r²SCAN + spin-orbit coupling gives GdVO4 [P4/nbm] a magnetocrystalline anisotropy coefficient of 0.13 MJ/m³ and a magnetocrystalline anisotropy (MCA) of 0.060 meV per magnetic atom. r2SCAN gives AgSO4 [P-1] (at 300 K) a lattice thermal conductivity of 3.6 W/m·K, a κ_lat without phonon-isotope scattering of 3.6 W/m·K, a lattice thermal conductivity of a polycrystal with 100 nm grains of 2.9 W/m·K, a phonon thermal diffusivity of 1.8 mm²/s and a C_v-weighted anharmonic phonon linewidth as % of frequency of 2.3. HSE06 + spin-orbit coupling gives holes in TiSe3 [P21/m] a thermopower at 600 K for a doping level of 1e+18 cm⁻³ of 4 μV K⁻¹. r²SCAN + spin-orbit coupling gives Sc₅CoCu₄ [P4/mmm] a magnetocrystalline anisotropy coefficient of -0.026 MJ/m³ and a magnetocrystalline anisotropy (MCA) of -0.027 meV per magnetic atom. r²SCAN + spin-orbit coupling predicts that Mn2VF6 [P42/mnm] has an orbital moment μ_L of Mn for spins parallel to the c axis of 0.002 Bohr magnetons and a m_L(Mn) with spins along the a direction of 0.002 Bohr magnetons. r2SCAN gives InAs(001) with a TaN overlayer a specific interfacial energy of 0.65 J/m². HSE06 + spin-orbit coupling predicts that ZrSe₂ [P6₃mc] has an intrinsic Seebeck coefficient at 600 K of 41 μV K⁻¹ and an intrinsic Seebeck coefficient at 900 K of -3 μV K⁻¹. r²SCAN with HSE06 band edges gives Pt on Ba's site in Ba2PtZrO6 [Fm-3m] a (+/0) level relative to the valence band maximum of 0.76 eV. r²SCAN + spin-orbit coupling gives CaCrRuP₂ [I-4m2] an orbital moment μ_L of Cr for spins parallel to the c axis of 0.010 Bohr magnetons, an orbital moment μ_L of Ru for spins parallel to the c axis of 0.010 Bohr magnetons and a m_L(Cr) with spins along the a direction of 0.008 Bohr magnetons. r²SCAN with HSE06 band edges gives Nb on Ti's site in SrMg3TiN4 [I41/a] (in the growth that favours it most) an E_f(q = +1, E_F = E_VBM) of -2.45 eV, an E_f(q = 0, E_F = E_VBM) of 0.57 eV and an E_f(q = -1, E_F = E_VBM) of 4.10 eV. r²SCAN + spin-orbit coupling predicts that Ti2MnFeIr2Al2 [P-4m2] has an orbital moment μ_L of Mn for spins parallel to the c axis of 0.054 Bohr magnetons, an orbital moment μ_L of Fe for spins parallel to the c axis of 0.032 Bohr magnetons, a m_L(Ti) with spins along the a direction of 0.009 Bohr magnetons, a m_L(Mn) with spins along the a direction of 0.033 Bohr magnetons and a m_L(Fe) with spins along the a direction of 0.041 Bohr magnetons. r2SCAN predicts that Ca₆N₃H₂ [C2/m] has a cell volume per atom of 17.8 Å³ per atom. r2SCAN gives Ba₂AlGe [P2₁/m] an unscreened plasma frequency of 0.31 eV, a r.m.s. Fermi speed of 1.70 ×10⁵ m/s, a figure of merit ρ_0λ of 956 ×10⁻¹⁶ Ω m², a lowest plasma frequency ω_p of 0.23 eV, a max. plasma freq. of 0.40 eV and a ρλ product along the best axis of 646 ×10⁻¹⁶ Ω m². GW (G₀W₀@r²SCAN) predicts that Rb₂PaF₇ [C2/c] has a calculated smallest direct band-gap energy E_g,dir of 8.28 eV, a calculated band gap with SOC of 7.93 eV and a calculated E_g^dir (with SOC) of 7.93 eV. r2SCAN predicts that BiCrO₄ [Fddd] has a Curie temperature T_C of 170 K, a mean-field estimate of the ordering temperature of 220 K, a θ_CW of 220 K, a bandwidth of spin-wave excitations of 174 meV, a spin-wave stiffness of 476 meV Å² and a micromagnetic exchange stiffness of 2.2 pJ/m. r²SCAN + spin-orbit coupling predicts that Fe₈Si [I4/mmm] has a magnetocrystalline anisotropy coefficient of -1.08 MJ/m³ and a magnetocrystalline anisotropy (MCA) of -0.089 meV per magnetic atom. r²SCAN + spin-orbit coupling gives Heusler Fe₂VGa a magnetocrystalline anisotropy coefficient of -0.37 MJ/m³ and a magnetocrystalline anisotropy (MCA) of -0.055 meV per magnetic atom. r2SCAN predicts that Ca₃Ni₆PtC₂ [R-3m] has a principal component of the electric field gradient at the carbon site of 0.28 ×10²¹ V/m². r2SCAN gives Zr₃Co₈Ir [R3m] a principal component of the electric field gradient at the iridium site of -1.73 ×10²¹ V/m², an asymmetry parameter of the electric field gradient at Ir of 0.00, an abs(C_Q) for Ir of 34.1 MHz and a highest Ir NQR frequency of 17.1 MHz. r²SCAN with HSE06 band edges gives a Ge atom occupying a B lattice site in cristobalite-type BPO₄ [I-4] (in the growth that favours it most) (remark: further charges may be stable) a defect formation energy with E_F halfway between the VBM and CBM of 1.68 eV. r²SCAN with HSE06 band edges predicts that an Al atom occupying a Si lattice site in bridgmanite (MgSiO₃) [Pnma] (in the growth that favours it most) (remark: further charges may be stable) has an E_f(q = 0, E_F = E_VBM) of 1.03 eV. r²SCAN + spin-orbit coupling gives holes in YAl3C3 [P63/mmc] (remark: The undoped crystal's own electrons and holes change the coefficient by 10 μV/K or more up to 10¹⁸ per cm³ at 300 K, up to 10¹⁹ at 600 K and up to 10²⁰ at 900 K, and the second set's often at heavier doping and lower temperature too. Those values, of which some even have their sign reversed, hang on the gap, and on giving electrons and holes the same relaxation time. r2SCAN usually makes a gap too narrow. HSE06 gives these bands a gap of 0.60 eV) a maximum power factor divided by relaxation time at 900 K of 29 ×10¹⁰ W/(m K² s). r²SCAN + spin-orbit coupling predicts that Sc6FeCo [I4/mmm] has a magnetocrystalline anisotropy coefficient of 0.041 MJ/m³, a magnetocrystalline anisotropy (MCA) of 0.021 meV per magnetic atom, an anisotropy field of 0.48 T, a κ (magnetic hardness) of 1.04 and a BH_max limit of 10 kJ/m³. r²SCAN + spin-orbit coupling gives Fe₃Co [P2₁/m] a Co orbital moment for magnetization along [3 0 −4] of 0.077 Bohr magnetons and a Co orbital magnetic moment (spin quantization axis along [1 0 0.07]) of 0.073 Bohr magnetons.